[transition-state theory on HSE06-D3(BJ)//r2SCAN+rVV10 with a CCSD(T) cluster correction] H-terminated Si(100)-(2×1) (one H per dimer atom), etch step (*O)2(*SiH)SiH + HCl(g) → (*O)(*SiH)SiHCl + *OH (HCl breaking the Si-O back bond; O inserted in two of its back bonds), simulation box with 1.18 nm² in-plane area (remark: r2SCAN+rVV10 missed its lab check on barriers): log base 10 of the number of barrier crossings per second per open site from the gas at 25 °C and 1 Torr = -7.4, log base 10 of the number of barrier crossings per second per open site from the gas at 250 °C and 1 Torr = -3.3, log base 10 of the number of barrier crossings per second per open site from the gas at 600 °C and 1 Torr = -1.0, log10 of the rate constant in s⁻¹ for reaction from the adsorbed state at 25 °C = -2.0, log10 of the rate constant in s⁻¹ for reaction from the adsorbed state at 250 °C = 3.8, log10 of the rate constant in s⁻¹ for reaction from the adsorbed state at 600 °C = 6.9
[transition-state theory on rev-vdW-DF2//r2SCAN+rVV10] H-terminated Si₀.₅Ge₀.₅(100)-(2×1) surface with one H per dimer atom, etch step (*Ge)2(*SiH)GeH + HF(g) → (*Ge)(*SiH)GeHF + *GeH (HF breaking the Ge-Ge back bond), periodic surface cell, 1.22 nm² in area (remark: r2SCAN+rVV10 missed its lab check on barriers; one random arrangement of the alloy): log10 of the rate in s⁻¹ at which a free site reacts over the barrier with the gas at 1 Torr, 25 °C = -19.2, log10 of the rate in s⁻¹ at which a free site reacts over the barrier with the gas at 1 Torr, 250 °C = -9.6, log10 of the rate in s⁻¹ at which a free site reacts over the barrier with the gas at 1 Torr, 600 °C = -4.4, log10 of the rate constant (s⁻¹) from the adsorbed state at 25 °C = -12.8, log10 of the rate constant (s⁻¹) from the adsorbed state at 250 °C = -2.3
[transition-state theory on r2SCAN+rVV10] β-Si3N4(0001) with 6.0 NH2 and 6.0 NH per nm², etch step (*N)2(*NH)SiF + HF(g) → (*N)2SiF2···*NH2 (HF adding across the Si-N back bond (to *NH); biaxially strained by +2%), 1.56 nm² cell (remark: this method missed its lab check on barriers): log base 10 of the number of barrier crossings per second per open site from the gas at 25 °C and 1 Torr = -6.9, log base 10 of the number of barrier crossings per second per open site from the gas at 250 °C and 1 Torr = -3.0, log base 10 of the number of barrier crossings per second per open site from the gas at 600 °C and 1 Torr = -0.9, log10 of the rate constant in s⁻¹ for reaction from the adsorbed state at 25 °C = -5.5, log10 of the rate constant in s⁻¹ for reaction from the adsorbed state at 250 °C = 1.7, log10 of the rate constant in s⁻¹ for reaction from the adsorbed state at 600 °C = 5.5
[transition-state theory on RPBE//r2SCAN+rVV10] α-cristobalite SiO₂(101) at a single-silanol coverage of 4.9 groups/nm², etch step (*O)2GeF2 + HCl(g) → (*O)GeClF2 + *OH (HCl breaking the Ge-O back bond; once the site has reacted with 1 HF; Ge in place of the reacting Si atom), simulation box with 1.63 nm² in-plane area (remark: r2SCAN+rVV10 missed its lab check on barriers): log base 10 of the number of barrier crossings per second per open site from the gas at 25 °C and 1 Torr = -18.3, log base 10 of the number of barrier crossings per second per open site from the gas at 250 °C and 1 Torr = -9.5, log base 10 of the number of barrier crossings per second per open site from the gas at 600 °C and 1 Torr = -4.7
[transition-state theory on r2SCAN+rVV10] Ge(111), with one H on each top Ge atom, etch step (*Ge)3GeF + HCl(g) → (*Ge)2GeClF + *GeH (HCl breaking the Ge-Ge back bond), 1.25 nm² cell (remark: this method missed its lab check on barriers): log base 10 of the number of barrier crossings per second per open site from the gas at 25 °C and 1 Torr = -21.1, log base 10 of the number of barrier crossings per second per open site from the gas at 250 °C and 1 Torr = -10.8, log base 10 of the number of barrier crossings per second per open site from the gas at 600 °C and 1 Torr = -5.1, log10 of the rate constant in s⁻¹ for reaction from the adsorbed state at 25 °C = -16.4, log10 of the rate constant in s⁻¹ for reaction from the adsorbed state at 250 °C = -4.1, log10 of the rate constant in s⁻¹ for reaction from the adsorbed state at 600 °C = 2.4
[transition-state theory on ωB97M-V//r2SCAN+rVV10] H-covered (0001) surface of AlN, reaction GaCl3(g) + H* → GaCl2* + HCl(g) (exchange with a surface group; the molecule's Cl atom bonds to the surface group's H atom, and the rest of the molecule stays on the surface) at a surface Al atom, H coverage of 3/4 monolayer, surface supercell of 1.00 nm² (remark: not checked against measurements): decadic logarithm of the rate per available site in 1/s, from the gas phase over the barrier, at 1 Torr and 1100 °C = 2.4, decadic logarithm of the rate per available site in 1/s, from the gas phase over the barrier, at 1 Torr and 1350 °C = 2.4, decadic logarithm of the rate per available site in 1/s, from the gas phase over the barrier, at 1 Torr and 1600 °C = 2.4, log10 of the rate constant in s⁻¹ from the adsorbed state at 1100 °C = 6.3, log10 of the rate constant in s⁻¹ from the adsorbed state at 1350 °C = 7.4, log10 of the rate constant in s⁻¹ from the adsorbed state at 1600 °C = 8.2
[transition-state theory on r2SCAN+rVV10] H-covered (112̄0) face of 4H-SiC, reaction SiHCl(g) + H* → SiH2Cl* (insertion in a surface bond) at a surface Si atom, slab model with a 1.07 nm² lateral cell (remark: not checked against measurements): decadic logarithm of the rate per available site in 1/s, from the gas phase over the barrier, at 1 Torr and 1100 °C = 3.2, decadic logarithm of the rate per available site in 1/s, from the gas phase over the barrier, at 1 Torr and 1350 °C = 3.1, decadic logarithm of the rate per available site in 1/s, from the gas phase over the barrier, at 1 Torr and 1600 °C = 3.0, log10 of the rate constant in s⁻¹ from the adsorbed state at 1100 °C = 11.3, log10 of the rate constant in s⁻¹ from the adsorbed state at 1350 °C = 11.5, log10 of the rate constant in s⁻¹ from the adsorbed state at 1600 °C = 11.6